rev-vdW-DF2 predicts that Rh(acac)(cod) adsorbed on Rh(111) precovered with 5.1 O per nm² (1.57 nm² cell, acac: acetylacetonate, cod: 1,5-cyclooctadiene) has a Bader charge on the adsorbate (net) of -0.08 e, a change in work function due to adsorption of -1.50 eV and a maximum harmonic vibrational wavenumber of the adsorbate of 3047 cm⁻¹.